We ran LDA on t-Hf₀.₅Zr₀.₅O₂:Sc (P42/nmc) with 6.25% Sc on the cation sublattice and 1.56% charge-compensating V_O on the O sublattice (ε_xx = ε_yy = 0% referred to the polar phase's (001) plane, this phase's own lowest-energy orientation, one SQS realization, Hf₁₅Zr₁₅Sc₂O₆₃) (remark: not checked against measurements) and found that its tr(ε_∞)/3 is 5.33.